Computed values

Si5CGe4 [R3m] by DFT-PBE → density of states within about 0.4 eV of the Fermi level 0.086 states/eV per atom
trinickel aluminide [Fm-3m] by DFT (LDA) → density of states within about 0.4 eV of the Fermi level 0.918 states/eV per atom
rhenium molybdenum oxide Re3MoO12 [P4/mmm], N incorporated on the O sublattice (N(O)) (site 4 of 4), 1 out of 24 by WC (remark: doubtful) → density of states within about 0.4 eV of the Fermi level 0.198 states/eV per atom
Mg3La3Tl2Ga [P-6] by PBE+D3(BJ) → density of states within about 0.4 eV of the Fermi level 0.495 states/eV per atom
TiMoS2Te2 [P-6m2] by PBE+D3(BJ) → density of states within about 0.4 eV of the Fermi level 0.608 states/eV per atom, spin polarisation near the Fermi level 10.96 %, shear modulus (Hill average) 25.77 GPa, Young's modulus (Hill average) 66.73 GPa, elastic constant C11 120.3 GPa, elastic constant C12 49.53 GPa
CSi3 [P-4m2] by PBE+D3 → density of states within about 0.4 eV of the Fermi level 0.128 states/eV per atom
Sn2SiC [R3m], neutral vacant Si site (Va(Si)), 28 atoms per supercell by DFT-PBE → density of states within about 0.4 eV of the Fermi level 0.156 states/eV per atom
iron nickel nitride FeNiN [P4/mmm] by DFT (r2SCAN) → density of states within about 0.4 eV of the Fermi level 0.644 states/eV per atom, spin polarisation near the Fermi level -20.06 %, largest spin moment on one atom 2.820 μB